DFT results

| Formula | Symmetry | Case | Method | Result |
|---|---|---|---|---|
| La2MgPb | Fm-3m | - | PET-MAD-S 1.6 (machine-learned potential) | elastic constant C11 33.45 GPa; elastic constant C12 47.46 GPa; elastic constant C44 18.76 GPa; highest zone-centre vibration of the computed cell 161.9 cm⁻¹ |
| CrSCl | - | 2D sheet, bilayer, 180° twist, Cl on top of Cl | r2SCAN+rVV10 | largest spin moment on one atom 2.919 μB; binding energy of the two layers 0.240 J/m² |